Computed values

Fe4CoNi15 [No. 123], uniaxial strain ∥ [110]: -2% | MEAM (force field) | E(ε) − E(0): 3.810 meV/atom | stress along the uniaxial loading direction (positive for tension): -5.645 GPa